Simulation summary

Q: What does HSE06 hybrid DFT give for a pair made of the hydrogen interstitial and a gallium atom occupying a silicon lattice site ($\mathrm{H_{i}}$–$\mathrm{Ga_{Si}}$) in zincblende SiGe (ordered alloy, ground-state structure in each charge state) (remark: the pair may not be bound; a charge isn't stable at this strain; not checked against measurements)?
A: The ε(0/-2) − E$_{VBM}$ at -2% (001) biaxial strain, lowest-energy orientation is 0.912 eV, the ε(0/-2) − E$_{VBM}$ at +2% (001) biaxial strain, lowest-energy orientation is 0.924 eV and the (0/-2) charge transition level above the VBM at +1% strain under uniaxial stress along [110], most favorable defect orientation is 1.028 eV.

Task: estimate the HSE06 hybrid DFT result for a divacancy (V2) (VSi–VSi) in diamond cubic Si (space group Fd$\bar{3}$m) (global-minimum configuration found for each charge state) (remark: the spin is unsure; a charge isn't stable at this strain).
Answer: ε(+1/0) − E$_{VBM}$ at -2% (001) biaxial strain, lowest-energy orientation -0.032 eV